DFT results

PET-OMAD-S (machine-learned potential) gives Al5GaN3As3 (P3m1, no. 156) a volume of 16.0 Å3/atom.
r2SCAN+rVV10 gives AlRu2Ta (I-4m2, no. 119) a formation energy per atom of -0.43 eV/atom.
hybrid DFT (HSE06) gives MgZrRu4 (F-43m) (+2% biaxial strain in the (001) plane) a volume of 15.9 Å3/atom.
DFT (PBEsol) gives Cu4RhFe (Amm2, no. 38) a compression modulus of 185 GPa.
PET-OMat-S+D3(BJ) (machine-learned potential) gives Hg2AsI2 (P-1) (remark: without LO-TO splitting) a highest optical phonon frequency at Γ of 226 cm-1.
SOGGA11 predicts that CdZnMgSSe2 (Cc, no. 9) has a volume of 26.1 Å3/atom.
DFT (PBEsol) gives RhNi5Sc2B4 (Cmmm, no. 65) a compression modulus of 224 GPa.
DFT (r2SCAN) predicts that In3GaP2Sb2 (C2/m) (on the lattice of In3GaAs2Sb2) has a wavenumber of the lowest-lying optical phonon at the Brillouin zone centre (negative if imaginary) of -99.70 cm-1.
HSE03 gives In4WHf (F-43m, no. 216) a density of states N(E) averaged over approximately E_F ± 0.2 eV of 0.743 states/eV per atom.
r2SCAN+D3(BJ) gives SiS2F5 (C2/m) a density of states N(E) averaged over approximately E_F ± 0.2 eV of 0.152 states/eV per atom.
DFT (r2SCAN) gives InSnNi2 (P4/mmm, no. 123) a formation energy per atom of -0.03 eV/atom.
DFT (PBEsol) predicts that FeInCl6 (P-1, no. 2) has a volume of 22.4 Å3/atom.
optB88-vdW predicts that La2Ag2SiGa (P3m1) has a density of states N(E) averaged over approximately E_F ± 0.2 eV of 0.698 states/eV per atom.
DFT (r2SCAN) predicts that half-Heusler PtTiGe (+1.5% (110) biaxial strain) has an energy relative to the unstrained structure of 6.583 meV atom⁻¹ and a mean biaxial stress (tension positive) of 4.043 GPa.
DFT (LDA) predicts that open-framework silicon (Si24) (Cmcm, no. 63) (-1% (010) biaxial strain) (remark: without LO-TO splitting) has a highest optical phonon frequency at Γ of 543 cm-1. In experiments on unstrained Si (Fd-3m), the highest zone-centre phonon is 523 cm⁻¹ (298 K, Raman scattering).
DFT (PBEsol) predicts that cadmium selenide (CdSe) (R3m, no. 160) (with the lattice vectors of CdS) has a calculated minimum direct energy gap of 0.751 eV. In experiments on unstrained CdSe (hexagonal, P63mc), the band gap is 1.7 eV.